DFT results

KHI2 (#140) | r²SCAN | formation energy from the elements: -0.97 eV/atom
AlLuO3 (#187) | SevenNet-l3i5 (machine-learned potential) | formation energy from the elements: -2.99 eV/atom
MgCdZnSe3 (#44) | optPBE-vdW | formation energy from the elements: -0.88 eV/atom
ZrTa2C (#65) | HSE06 | formation energy from the elements: -0.54 eV/atom
MgCdHgZnTe4 (#6) | r²SCAN | formation energy from the elements: -0.58 eV/atom
ordered AlP0.5Sb0.5 (#8) | HSE06 | formation energy from the elements: -0.46 eV/atom
CoNbO3 (R-3) | HSE06 | formation energy from the elements: -2.13 eV/atom
Rb2AgZrOF5 (#107) | r2SCAN+D3(BJ)-ATM | formation energy from the elements: -3.02 eV/atom
InGa5NP4As (#146) | HSE06 | formation energy from the elements: -0.38 eV/atom
Sc2InAl3As6 (#6) | r²SCAN | formation energy from the elements: -0.64 eV/atom
Sc2In2Ga3N7 (#160) | r²SCAN | formation energy from the elements: -0.63 eV/atom
ordered Cs0.5Na0.5H (#160) | RPA@r2SCAN | formation energy from the elements: -0.19 eV/atom
BaRu2O6 (P-31m) | WC (remark: doubtful: it includes the strain energy of another functional's geometry) | formation energy from the elements: -1.51 eV/atom
In2Bi2Se5 (#164) | r2SCAN+D3(BJ) | formation energy from the elements: -0.49 eV/atom
BaCuAs2 (#63) | r²SCAN | formation energy from the elements: -0.75 eV/atom
ZrInSi2 (P4/mmm) | optB88-vdW | formation energy from the elements: -0.02 eV/atom
Ca2Mg2AgAu3Zn2 (#5) | r²SCAN | formation energy from the elements: -0.51 eV/atom
Mg2Pd2Zn (#71) | HSE06 | formation energy from the elements: -0.67 eV/atom
RhNiCuGa (#216) | PET-OMat-S (machine-learned potential) | formation energy from the elements: -0.32 eV/atom
Ti2Sn3C5 (#160) | MS2 (remark: doubtful: it includes the strain energy of another functional's geometry) | formation energy from the elements: 0.38 eV/atom
MgZnGaAl2 (#107) | HSE06 (remark: doubtful: it includes the strain energy of another functional's geometry) | formation energy from the elements: -0.04 eV/atom
ordered Si0.125Ge0.875 (#146) | HSE06 (remark: doubtful: it includes the strain energy of another functional's geometry) | formation energy from the elements: 0.18 eV/atom
half-Heusler LiAlGe | PET-MAD-S 1.6 (machine-learned potential) | formation energy from the elements: -0.36 eV/atom
V2Tl (#139) | MS1 | formation energy from the elements: 0.17 eV/atom